{"formula": "Mn(BF₄)F", "sg": "C2/c", "xc": "r2SCAN+U", "VB1–VB2 splitting in the spin channel of the VBM [eV]": 1.08}
{"formula": "PrGdH2Br4", "sg": "P-6m2", "xc": "r2SCAN+rVV10", "VB1–VB2 splitting in the spin channel of the VBM [eV]": 0.27}